{"compound": "gaseous MoO2Br2", "system": "name: dibromodioxomolybdenum", "method": "G0W0@ωB97X-D3(BJ)//ωB97X-D3(BJ)", "remark": "not checked against measurements", "ionisation energy of occupied level 1, counted from the highest, degenerate levels grouped [eV]": 11.3, "ionisation energy of occupied level 2, counted from the highest, degenerate levels grouped [eV]": 11.6, "ionisation energy of occupied level 3, counted from the highest, degenerate levels grouped [eV]": 12.0, "ionisation energy of occupied level 4, counted from the highest, degenerate levels grouped [eV]": 12.3, "ionisation energy of occupied level 5, counted from the highest, degenerate levels grouped [eV]": 12.6, "ionisation energy of occupied level 6, counted from the highest, degenerate levels grouped [eV]": 13.3}
{"compound": "gaseous MgHCl", "system": "name: chlorohydridomagnesium", "method": "G0W0@ωB97X-D3(BJ)//ωB97X-D3(BJ)", "ionisation energy of occupied level 1, counted from the highest, degenerate levels grouped [eV]": 11.0}
{"compound": "gaseous Hf(OMe)4(CO)", "system": "name: carbonyltetramethoxohafnium", "method": "G0W0@ωB97X-D3(BJ)//ωB97X-D3(BJ)", "remark": "not checked against measurements", "ionisation energy of occupied level 1, counted from the highest, degenerate levels grouped [eV]": 9.9, "ionisation energy of occupied level 2, counted from the highest, degenerate levels grouped [eV]": 10.2, "ionisation energy of occupied level 3, counted from the highest, degenerate levels grouped [eV]": 10.6, "ionisation energy of occupied level 4, counted from the highest, degenerate levels grouped [eV]": 11.1, "ionisation energy of occupied level 5, counted from the highest, degenerate levels grouped [eV]": 14.1, "ionisation energy of occupied level 6, counted from the highest, degenerate levels grouped [eV]": 15.0}
{"compound": "gaseous ZrCl3(NMe2)", "system": "name: trichloro(dimethylamido)zirconium", "method": "G0W0@ωB97X-D3(BJ)//ωB97X-D3(BJ)", "remark": "not checked against measurements", "ionisation energy of occupied level 1, counted from the highest, degenerate levels grouped [eV]": 9.6, "ionisation energy of occupied level 2, counted from the highest, degenerate levels grouped [eV]": 11.5, "ionisation energy of occupied level 3, counted from the highest, degenerate levels grouped [eV]": 11.7, "ionisation energy of occupied level 4, counted from the highest, degenerate levels grouped [eV]": 11.8, "ionisation energy of occupied level 5, counted from the highest, degenerate levels grouped [eV]": 11.9, "ionisation energy of occupied level 6, counted from the highest, degenerate levels grouped [eV]": 12.3}
{"compound": "gaseous SbHBr", "system": "name: bromohydridoantimony", "method": "G0W0@ωB97X-D3(BJ)//ωB97X-D3(BJ)", "remark": "not checked against measurements", "ionisation energy of occupied level 1, counted from the highest, degenerate levels grouped [eV]": 8.5, "ionisation energy of occupied level 2, counted from the highest, degenerate levels grouped [eV]": 10.1, "ionisation energy of occupied level 3, counted from the highest, degenerate levels grouped [eV]": 10.3, "ionisation energy of occupied level 4, counted from the highest, degenerate levels grouped [eV]": 10.9, "ionisation energy of occupied level 5, counted from the highest, degenerate levels grouped [eV]": 11.4, "ionisation energy of occupied level 6, counted from the highest, degenerate levels grouped [eV]": 12.6}
{"compound": "gaseous SbH2(SH)", "system": "name: dihydrido(sulfanyl)antimony", "method": "G0W0@ωB97X-D3(BJ)//ωB97X-D3(BJ)", "ionisation energy of occupied level 1, counted from the highest, degenerate levels grouped [eV]": 9.7}
{"compound": "gaseous GaCl3(C2H4)", "system": "name: trichloro(ethylene)gallium", "method": "G0W0@ωB97X-D3(BJ)//ωB97X-D3(BJ)", "ionisation energy of occupied level 1, counted from the highest, degenerate levels grouped [eV]": 11.4}
{"compound": "gaseous MoCpCl(CO)", "system": "name: carbonylchloro(cyclopentadienyl)molybdenum", "method": "G0W0@ωB97X-D3(BJ)//ωB97X-D3(BJ)", "remark": "not checked against measurements", "ionisation energy of occupied level 1, counted from the highest, degenerate levels grouped [eV]": 7.3, "ionisation energy of occupied level 2, counted from the highest, degenerate levels grouped [eV]": 8.0, "ionisation energy of occupied level 3, counted from the highest, degenerate levels grouped [eV]": 10.0, "ionisation energy of occupied level 4, counted from the highest, degenerate levels grouped [eV]": 10.3, "ionisation energy of occupied level 5, counted from the highest, degenerate levels grouped [eV]": 10.8, "ionisation energy of occupied level 6, counted from the highest, degenerate levels grouped [eV]": 11.1}
{"compound": "gaseous PdH2", "system": "name: palladium dihydride", "method": "G0W0@ωB97X-D3(BJ)//ωB97X-D3(BJ)", "remark": "not checked against measurements; a species has a lower, rearranged form", "ionisation energy of occupied level 1, counted from the highest, degenerate levels grouped [eV]": 9.1, "ionisation energy of occupied level 2, counted from the highest, degenerate levels grouped [eV]": 10.0, "ionisation energy of occupied level 3, counted from the highest, degenerate levels grouped [eV]": 10.4, "ionisation energy of occupied level 4, counted from the highest, degenerate levels grouped [eV]": 11.2, "ionisation energy of occupied level 5, counted from the highest, degenerate levels grouped [eV]": 11.6, "ionisation energy of occupied level 6, counted from the highest, degenerate levels grouped [eV]": 11.7}
{"compound": "gaseous Ru(NMe2)3", "system": "name: tris(dimethylamido)ruthenium", "method": "G0W0@ωB97X-D3(BJ)//ωB97X-D3(BJ)", "remark": "not checked against measurements", "ionisation energy of occupied level 1, counted from the highest, degenerate levels grouped [eV]": 7.2, "ionisation energy of occupied level 2, counted from the highest, degenerate levels grouped [eV]": 7.3, "ionisation energy of occupied level 3, counted from the highest, degenerate levels grouped [eV]": 7.3, "ionisation energy of occupied level 4, counted from the highest, degenerate levels grouped [eV]": 7.8, "ionisation energy of occupied level 5, counted from the highest, degenerate levels grouped [eV]": 8.6, "ionisation energy of occupied level 6, counted from the highest, degenerate levels grouped [eV]": 11.7}
{"compound": "gaseous CuMe2", "system": "name: dimethylcopper", "method": "G0W0@ωB97X-D3(BJ)//ωB97X-D3(BJ)", "remark": "not checked against measurements", "ionisation energy of occupied level 1, counted from the highest, degenerate levels grouped [eV]": 8.5, "ionisation energy of occupied level 2, counted from the highest, degenerate levels grouped [eV]": 9.2, "ionisation energy of occupied level 3, counted from the highest, degenerate levels grouped [eV]": 9.9, "ionisation energy of occupied level 4, counted from the highest, degenerate levels grouped [eV]": 10.1, "ionisation energy of occupied level 5, counted from the highest, degenerate levels grouped [eV]": 10.6, "ionisation energy of occupied level 6, counted from the highest, degenerate levels grouped [eV]": 10.9}
{"compound": "gaseous AlMe(OSiH3)", "system": "name: methyl(siloxo)aluminium", "method": "G0W0@ωB97X-D3(BJ)//ωB97X-D3(BJ)", "remark": "not checked against measurements", "ionisation energy of occupied level 1, counted from the highest, degenerate levels grouped [eV]": 7.8, "ionisation energy of occupied level 2, counted from the highest, degenerate levels grouped [eV]": 11.4, "ionisation energy of occupied level 3, counted from the highest, degenerate levels grouped [eV]": 11.5, "ionisation energy of occupied level 4, counted from the highest, degenerate levels grouped [eV]": 11.6, "ionisation energy of occupied level 5, counted from the highest, degenerate levels grouped [eV]": 12.0, "ionisation energy of occupied level 6, counted from the highest, degenerate levels grouped [eV]": 13.6}